First-principles data

We ran DFT (r2SCAN) on Ge7Si9 (Pm) and found that its largest longitudinal component of the piezoelectric stress tensor in any direction is 0.00 C m⁻², its longitudinal d_max is 0.0 pC/N, its largest shear component of the piezoelectric strain tensor is 0.0 pC/N, its absolute hydrostatic piezoelectric constant dh is 0.0 pC/N, its max. longitudinal piezo voltage constant g is 0.1 mV m/N and its maximum thickness-mode electromechanical coupling coefficient k_t² is 0.0 %.
When hole carriers in palmierite-type Sr₃V₂O₈ is calculated with HSE06 + spin-orbit coupling, the S (300 K, doping 1e+18 cm⁻³) is 739 uV/K, the S (300 K, doping 1e+19 cm⁻³) is 541 uV/K, the S (300 K, doping 1e+20 cm⁻³) is 345 uV/K and the S (300 K, doping 1e+21 cm⁻³) is 162 uV/K.
When electrons in KYS2 (R-3m) is calculated with r2SCAN + spin-orbit coupling, the S (900 K, doping 1e+18 cm⁻³) is -687 uV/K, the S (900 K, doping 1e+19 cm⁻³) is -489 uV/K, the S (900 K, doping 1e+20 cm⁻³) is -294 uV/K and the S (900 K, doping 1e+21 cm⁻³) is -123 uV/K.
When conduction-band electrons in ordered SrHf₀.₂₅Ti₀.₇₅O₃ (Cmmm, orthorhombic) is calculated with r2SCAN + spin-orbit coupling, the maximum PF/τ at 300 K is 7.3 ×10¹⁰ W/(m K² s), the maximum PF/τ at 600 K is 17 ×10¹⁰ W/(m K² s) and the maximum PF/τ at 900 K is 36 ×10¹⁰ W/(m K² s).